Experimentally, TiTe2 (P-3m1) has a = 3.766 Å (CdI2 type). Calculations on 1T-titanium ditelluride with PBEsol (remark: without dispersion, so weakly bound layers or chains may lie too far apart; the lattice has imaginary phonons at 295 K in one or more functionals) yield a unit cell dimension a of 3.699 Å and a unit cell dimension c of 6.436 Å.
Calculations on the gas-phase dissociation N2F2⁻ (in loosely held pieces) → NF⁻ + NF (parent molecule: difluorodiazene) with ωB97M-V//ωB97X-D3(BJ) (remark: not checked against measurements) yield a dissociation energy D_0 of 6.71 eV.
Calculations on an In atom (bonded to 5 O; 3.72 Å from the defect) at an O vacancy holding one H (charge -1; as H on metal; the missing O was bonded to 1 In and 2 Ga; nearest metals Ga at 1.5 Å, Zn at 1.6 Å, Zn at 2.3 Å, Ga at 2.5 Å and Ga at 3.0 Å) in amorphous InGaZnO4 with LAK on r2SCAN geometries (remark: such values missed their lab check, which had only other elements; a learned potential made the glass; metals trap two of the electrons, and in HSE06 such forms are almost never as stable as charge +1) yield a QCC C_Q for In-115 of 275 MHz.
Calculations on the Σ9 (114)[1-10] symmetric tilt grain boundary in rock-salt TiC with PBEsol (remark: not checked against measurements) yield a grain-boundary energy, γ_GB of 1.808 J/m^2.
With PBEsol ΔSCF on r2SCAN+rVV10 geometries, we obtain for a Si atom (in a molecule with no bond to the surface; bonded to O and 3 C) of intact adsorbed SiMe3(OEt) on amorphous SiO2 with 4.1 OH per nm² (coverage 0.69 per nm²) (remark: its lab check passed, but had no case like this; one small patch, and a learned potential made the glass; the surface is metastable, as it has a lower form) a Si 2p3/2 BE (vs. E_vac of the adsorbate-free surface, one-point calibration to experiment) of 106.04 eV and a Si 2p3/2 relative binding energy (substrate line set to zero) of -2.55 eV.
With ωB97X-V, we obtain for the WOF4 + H2O → W(OH)2F4 addition transition state in the gas phase (singlet path) a breaking H–O bond length of 1.24 Å, a Mayer bond order (MBO) of the H–O bond being broken of 0.41, a r_W–O (forming bond) of 2.06 Å, a W–O Mayer bond order (forming bond) of 0.73, a r_H–O (forming bond) of 1.21 Å and a H–O Mayer bond order (forming bond) of 0.47.
With RPBE-D3//r2SCAN+rVV10, we obtain for SiMe3Cl adsorbed on Si(100)-(2×1), with one F on each dimer atom (coverage 0.85 per nm², intact) (remark: not checked against measurements) an adsorption energy, defined as E(adsorbate/surface) − E(surface) − E(free adsorbate) of -0.33 eV.
Calculations on Al on Ni's site paired with interstitial Ni in Al3Ni (Pnma) (lowest such form found) with r2SCAN + dilute-defect thermodynamics (remark: not checked against measurements) yield an Arrhenius formation energy at 300 °C at exact stoichiometry of 2.02 eV, an effective defect formation energy E_f,eff from the local Arrhenius slope of concentration at 300 °C, off-stoichiometric with 0.2 at.% excess Al of 1.65 eV and an effective defect formation energy E_f,eff from the local Arrhenius slope of concentration at 300 °C, off-stoichiometric with 0.2 at.% excess Ni of 2.30 eV.